formula & space group & system & method & result \\
\hline
GeC & R$\bar{3}$m, rhombohedral & +3% biaxial strain in the (10-10) plane, other dimensions held & DFT-PBEsol & energy relative to the unstrained structure 26.90 meV/atom; average in-plane stress (σ$_{xx}$ + σ$_{yy}$)/2 (tensile > 0) 11.13 GPa \\
Ga$_{3}$AlP$_{2}$As$_{2}$ & P3m1, trigonal & +2.4% uniaxial strain along [1-100] & DFT-r2SCAN & average lateral strain -0.496 % \\